First-principles data

Ni₂Si (space group Fm-3m, cubic)
functional: SCAN+rVV10
electronic density of states near the Fermi level (within about 0.2 eV): 0.647 states/eV per atom
average vF: 4.405 10⁵ m/s

ordered Sn₀.₅Ge₀.₂Si₀.₃ (space group R3m, rhombohedral)
functional: DFT-LDA
electronic density of states near the Fermi level (within about 0.2 eV): 0.118 states/eV per atom

Au₂ScHgSi₂ (space group P-6m2, hexagonal)
functional: vdW-DF-cx
electronic density of states near the Fermi level (within about 0.2 eV): 0.313 states/eV per atom

Y3TiN4 (space group Cmmm)
functional: rev-vdW-DF2
electronic density of states near the Fermi level (within about 0.2 eV): 0.203 states/eV per atom

Co4FeRu3 (space group Im-3m)
functional: hybrid DFT (HSE06)
electronic density of states near the Fermi level (within about 0.2 eV): 0.359 states/eV per atom
spin polarization P close to the Fermi level: -66.64 %
largest single-site spin moment (m_max): 3.485 μB

Mn₃CrHf₂ (space group R-3m, rhombohedral), +1.5% uniaxial deformation along [1-100]
functional: DFT-LDA
remark: doubtful
electronic density of states near the Fermi level (within about 0.2 eV): 0.936 states/eV per atom
spin polarization P close to the Fermi level: 28.53 %
largest single-site spin moment (m_max): 1.330 μB

Ti3Mo3Ge2Si (space group P-62m), +1% uniaxial strain along [0001]
functional: LAK
electronic density of states near the Fermi level (within about 0.2 eV): 0.784 states/eV per atom
total energy per atom referenced to zero strain: 0.815 meV atom⁻¹
σ (uniaxial, tension positive): 1.909 GPa

WBaF₆ (space group Fm-3m, cubic), +2% uniaxial deformation along [001], cell otherwise fixed
functional: r²SCAN+rVV10
remark: doubtful: the average over energy may be far from the value at the Fermi level itself, and can even change the other way
electronic density of states near the Fermi level (within about 0.2 eV): 1.968 states/eV per atom

Al4Se3STe2 (space group C2)
functional: DFT (PBEsol)
remark: doubtful: this method may have relaxed the cell to another structure than the given one
electronic density of states near the Fermi level (within about 0.2 eV): 0.053 states/eV per atom

rock salt ScSe, (001) in-plane biaxial strain of -1%
functional: MS1
electronic density of states near the Fermi level (within about 0.2 eV): 0.578 states/eV per atom
average vF: 6.911 10⁵ m/s
total energy per atom referenced to zero strain: 3.955 meV atom⁻¹
mean in-plane stress (negative in compression): -2.442 GPa

WRu3Si2 (space group P4/mmm)
functional: hybrid DFT (HSE06)
electronic density of states near the Fermi level (within about 0.2 eV): 0.250 states/eV per atom

ordered TiSe₀.₅S₀.₅ (space group Imma, orthorhombic)
functional: hybrid DFT (HSE06)
remark: doubtful: it relaxed to a cell whose proportions differ from the given one's by over 8%
electronic density of states near the Fermi level (within about 0.2 eV): 0.438 states/eV per atom

AuCu2SbS4 (space group I-42m), +1% uniaxial strain along [001]
functional: DFT (PBEsol)
electronic density of states near the Fermi level (within about 0.2 eV): 0.263 states/eV per atom
total energy per atom referenced to zero strain: 0.273 meV atom⁻¹
σ (uniaxial, tension positive): 0.381 GPa

PbCdCu₂S₂Se₂ (space group Fmm2, orthorhombic)
functional: SCAN
electronic density of states near the Fermi level (within about 0.2 eV): 0.229 states/eV per atom

Au₃RhHf₂ (space group P4mm, tetragonal), +1% uniaxial deformation along [110], cell otherwise fixed
functional: DFT (r2SCAN)
electronic density of states near the Fermi level (within about 0.2 eV): 0.412 states/eV per atom
total energy per atom referenced to zero strain: 1.664 meV atom⁻¹
σ (uniaxial, tension positive): 2.994 GPa

CuAu₂Fe (space group P4/mmm, tetragonal)
functional: DFT (PBEsol)
electronic density of states near the Fermi level (within about 0.2 eV): 0.647 states/eV per atom
average vF: 4.823 10⁵ m/s
spin polarization P close to the Fermi level: -52.98 %
Voigt–Reuss–Hill shear modulus: 42.10 GPa
aggregate Young's modulus Y (VRH): 116.8 GPa
C11: 203.5 GPa

PtTe (space group R-3m, rhombohedral)
functional: r²SCAN+D3(BJ)
electronic density of states near the Fermi level (within about 0.2 eV): 0.442 states/eV per atom
average vF: 8.294 10⁵ m/s

PtRh₂Mo₃ (space group P4/mmm, tetragonal), in the unit cell of V₃Rh₂Pt
functional: DFT-LDA
electronic density of states near the Fermi level (within about 0.2 eV): 0.680 states/eV per atom

VP₂ (space group C2/m, monoclinic), +1.6% uniaxial deformation along [001], cell otherwise fixed
functional: hybrid DFT (HSE06)
electronic density of states near the Fermi level (within about 0.2 eV): 0.059 states/eV per atom
total energy per atom referenced to zero strain: 3.999 meV atom⁻¹
σ (uniaxial, tension positive): 5.945 GPa

AlNiRuNb (space group P4mm, tetragonal)
functional: WC
electronic density of states near the Fermi level (within about 0.2 eV): 0.878 states/eV per atom
average vF: 3.251 10⁵ m/s

IrPd3Zn4 (space group P4/mmm)
functional: PBEsol+SOC
electronic density of states near the Fermi level (within about 0.2 eV): 0.280 states/eV per atom

W₃Hf (space group P4/mmm, tetragonal)
functional: PBEsol+SOC
electronic density of states near the Fermi level (within about 0.2 eV): 0.803 states/eV per atom
average vF: 5.476 10⁵ m/s

Pt₃RhCa₂ (space group R-3m, rhombohedral)
functional: DFT (PBEsol)
electronic density of states near the Fermi level (within about 0.2 eV): 0.409 states/eV per atom
Voigt–Reuss–Hill shear modulus: 72.79 GPa
aggregate Young's modulus Y (VRH): 188.2 GPa
C11: 261.9 GPa
C12: 102.7 GPa
C13: 92.96 GPa

Ta3MoSnP3 (space group Amm2)
functional: hybrid DFT (HSE06)
electronic density of states near the Fermi level (within about 0.2 eV): 0.312 states/eV per atom